amorphous Si3N4, surface groups: 4.3 NH2/nm² + 4.3 NH/nm², reaction N-H* + SiMe2(nOct)(NMe2) → N-SiMe2(nOct)* + HNMe2 (SiMe2(nOct)(NMe2) = (dimethylamino)dimethyl(octyl)silane), in-plane cell area 2.33 nm², pressure of the gas 10 Pa | transition-state theory on r2SCAN+rVV10 (remark: this method missed its lab check on sticking probabilities; its edge-sharing tetrahedra may be unusually reactive; one patch of a glass that a learned potential made; the slab has a lower form) | log10 of net reaction events per site per second at 150 °C, disregarding competing reactions: -10.9 | log10 of net reaction events per site per second at 250 °C, disregarding competing reactions: -9.8 | log10 of net reaction events per site per second at 350 °C, disregarding competing reactions: -9.0 | log10 of net reaction events per site per second at 450 °C, disregarding competing reactions: -8.4